Q: What does r2SCAN+rVV10 give for the clean GaAs(110) surface with an adsorbed In_4 cluster (energetically preferred 3D or upright adsorption geometry)?
A: The shortest In-In distance within the cluster is 3.00 Å, the shortest distance to a surface Ga atom is 2.64 Å, the net Bader charge on the cluster is 0.84 e, the net Hirshfeld spin moment on the cluster is 0.0 μB and the adhesion energy against the free cluster frozen in this shape (positive if bound) is 3.78 eV.